Simulation summary

With r2SCAN+rVV10, we obtain for Sr3As4O12I2 (No. 148) a bulk modulus K of 48 GPa. With DFT-r2SCAN, we obtain for Zn3TeO6 (No. 15) a formation energy of -1.47 eV atom⁻¹. With DFT-PBEsol, we obtain for Nb15Fe16Sb16 (I-43m) a V/N of 17.3 Å^3/atom. With DFT-HSE06, we obtain for TlFeO(CO3) (Pnma) a calculated minimum direct band gap of 2.60 eV and a mass density of 5.97 g/cm3. With r2SCAN+rVV10, we obtain for Cu2Pd3Te4 (P4mm) a calculated VBM–CBM gap of 0.00 eV. Calculations on LaAlSiS5 (Cc) with r2SCAN+rVV10 yield a formation energy of -1.47 eV atom⁻¹. With r2SCAN+rVV10, we obtain for the (11-2) surface of K3TiMn2P3S (Cm) (remark: perhaps lowered by a distortion) a γ_surf of 0.57 J/m^2. With DFT-r2SCAN, we obtain for ScFeAl2 (Cmcm) a formation energy of -0.32 eV atom⁻¹. Calculations on ordered Sc0.6In0.4N (No. 6) with DFT-r2SCAN yield a net spin moment of 0.00 Bohr magnetons per atom. With the learned potential PET-OMATPES, at its own relaxed structure and not DFT's, we obtain for Ni3P2 (No. 164) a volume after relaxation with a machine learning potential of 12.88 Å^3/atom, a ML-potential energy of formation for structures optimised with the same potential of -0.430 eV atom⁻¹ and a ΔE_MLIP vs. competing phases (all phases MLIP-relaxed) of 77 meV atom⁻¹. With r2SCAN+U, we obtain for layered LiCrO2 (R-3m) a shear elastic modulus of 87 GPa and a Young's modulus (Y) of 216 GPa. With DFT-r2SCAN, we obtain for Zn2InN (R-3m) a mass density of 6.60 g/cm3, a decomposition energy (negative if stable) of 228 meV atom⁻¹, a cohesive energy per atom of 2.35 eV atom⁻¹ and a density of states at the Fermi level of 0.41 per eV per atom. Calculations on Y2Cr2S5 (No. 13) with r2SCAN+rVV10 yield a maximum magnetic moment on an individual atom of 3.36 μ_B, a μ_0M_s of 0.00 T, a magnitude of the spin polarization at the Fermi level of 0.00 % and an energetic preference for ferromagnetism over the lowest-lying alternative ordering of -32 meV per magnetic atom. Calculations on Ra2Sb (No. 139) with r2SCAN+rVV10 yield a net spin moment of 0.00 Bohr magnetons per atom. Calculations on the (0 0 1) facet of YCo (No. 141) with DFT-r2SCAN yield an E_vac − EF of 2.45 eV. Calculations on Y2GeTe4 (No. 166) with r2SCAN+rVV10 yield a V/N of 32.3 Å^3/atom. With DFT-r2SCAN, we obtain for PdSnGe (No. 156) a net spin moment of 0.00 Bohr magnetons per atom. With r2SCAN+rVV10, we obtain for TbSn3Bi5 (No. 156) a formation energy of -0.13 eV atom⁻¹. With DFT-r2SCAN, we obtain for Ba2CrRuO6 (No. 164) a calculated VBM–CBM gap of 0.72 eV. With r2SCAN+rVV10, we obtain for SmBe2ScS5 (Cm) (remark: 4f levels left out) a calculated VBM–CBM gap of 0.11 eV. Calculations on CoB (Cmcm) with DFT-r2SCAN yield a formation energy of -0.27 eV atom⁻¹. With r2SCAN+rVV10, we obtain for the (1 1 0) facet of Tl4In2Se5 (No. 213) a γ_surf of 0.15 J/m^2. With r2SCAN+rVV10, we obtain for HfTiMnNiSi2 (No. 157) a shear elastic modulus of 79 GPa and a Young's modulus (Y) of 198 GPa. With r2SCAN+U, we obtain for Ho2CrO5 (No. 62) a shear elastic modulus of 74 GPa and a Young's modulus (Y) of 191 GPa. Calculations on RbGdRuH6 (No. 216) with DFT-r2SCAN yield a net spin moment of 0.78 Bohr magnetons per atom. Calculations on the (1 -1 2) facet of Ag2MnCO2F6 (No. 2) with DFT-r2SCAN yield a γ_surf of 0.13 J/m^2. With DFT-r2SCAN, we obtain for ReMnGe2 (No. 11) a maximum magnetic moment on an individual atom of 3.52 μ_B, a μ_0M_s of 0.00 T, a magnitude of the spin polarization at the Fermi level of 0.00 % and an energetic preference for ferromagnetism over the lowest-lying alternative ordering of -75 meV per magnetic atom. Calculations on YBiCoS5 (No. 67) with r2SCAN+rVV10 yield a calculated VBM–CBM gap of 0.00 eV. With r2SCAN+rVV10, we obtain for NiGaTe2 (No. 139) a net spin moment of 0.00 Bohr magnetons per atom. Calculations on Be4P2Te (No. 137) with diffusion Monte Carlo on cohesion (with LDA's fixed nodes, against r2SCAN+rVV10) yield a DMC correction to the cohesive energy of -0.37 eV atom⁻¹. Calculations on CuNiFeKrS4 (No. 147) with r2SCAN+rVV10 yield a mass density of 3.97 g/cm3, a decomposition energy (negative if stable) of 98 meV atom⁻¹, a cohesive energy per atom of 3.64 eV atom⁻¹ and a density of states at the Fermi level of 0.24 per eV per atom. Calculations on FeScSe3 (C2/m) with r2SCAN+rVV10 yield a net spin moment of 0.00 Bohr magnetons per atom.